DFT results

Within optB88-vdW, the (11-20) surface of PdAu (P-6m2) (8.4 Å film) (remark: doubtful: it includes the strain energy of another functional's geometry) is found to have a surface energy of 1.58 J/m^2.
The (10-10) surface of ZrTi2N3 (P-3m1) (8.0 Å film) was studied in DFT-PBEsol, where its surface energy equals 2.93 J/m^2.
The (010) surface of TaNbP4 (Cm) (9.7 Å film) was studied in DFT-PBEsol, where its surface energy equals 2.12 J/m^2.
the SnTi2 (11-20) surface (P63/mmc) (film thickness 4.7 Å) was studied in DFT (LDA) (remark: doubtful: it includes the strain energy of another functional's geometry), where its surface energy equals 1.56 J/m^2.
Within SCAN, the (001) surface of AlTaO4 (P2/c) (9.8 Å film) (remark: doubtful: it includes the strain energy of another functional's geometry) is found to have a surface energy of 1.72 J/m^2.
the Ti2CN (100) surface (Pmmn) (film thickness 9.0 Å) was studied in DFT-PBE (remark: doubtful: it includes the strain energy of another functional's geometry), where its surface energy equals 3.21 J/m^2.
the zinc tin trioxide (001) surface (C2/m) (film thickness 17.4 Å) was studied in MACE-MPA-0 (machine-learned potential), where its surface energy equals 0.61 J/m^2.
The (110) surface of orthorhombic tridymite (SiO2) (C2221) (13.2 Å film) was studied in PBE+D3(BJ) (remark: doubtful: it includes the strain energy of another functional's geometry), where its surface energy equals 1.80 J/m^2. In experiments on SiO2 (phase not stated), the mean surface energy is 0.287 J/m².
the Mo2W (010) surface (Cmmm) (film thickness 20.0 Å) was studied in DFT-PBEsol, where its surface energy equals 3.35 J/m^2.
the carbon dioxide (0001) surface (P3121) (film thickness 6.1 Å) was studied in PBE+D3(BJ) (remark: doubtful: it includes the strain energy of another functional's geometry), where its surface energy equals -0.90 J/m^2.
the NiFeB2 (010) surface (Pmn21) (film thickness 20.8 Å) was studied in DFT-PBEsol (remark: doubtful: it includes the strain energy of another functional's geometry), where its surface energy equals 2.81 J/m^2.
The (100) surface of La3Ni2B2N3 (I4/mmm) (5.6 Å film) was studied in PET-OMat-S (machine-learned potential), where its surface energy equals 1.40 J/m^2.
Within vdW-DF-cx, the (11-20) surface of Al3N2As (P3m1) (9.8 Å film) (remark: doubtful: it includes the strain energy of another functional's geometry) is found to have a surface energy of 0.66 J/m^2.
Within r2SCAN+rVV10, the Cr2Nb2CN (010) surface (P21/m) (film thickness 6.1 Å) (remark: doubtful: it includes the strain energy of another functional's geometry) is found to have a surface energy of 3.56 J/m^2.
the Cu3Ba2LuO6 (101) surface (P4/mmm) (film thickness 10.9 Å) was studied in DFT-PBEsol, where its surface energy equals 0.95 J/m^2.
Within DFT-PBE, the ordered Hf0.5Zr0.5N (110) surface (P4/mmm) (film thickness 6.8 Å) (remark: doubtful: it includes the strain energy of another functional's geometry) is found to have a surface energy of 1.31 J/m^2.